## hexagonal GaN, indium–calcium defect pair (In_Ga–Ca_Ga), charge 0, spin 1/2, about C1 symmetry, nucleus: Ga with 4 N at 1.92 to 1.95 Å, 1.95 Å from the atom with the most spin
r2SCAN on HSE06 geometries results
C_Q(⁶⁹Ga): 17.4 MHz
spin density integrated over the atom's Voronoi cell: -0.008 electrons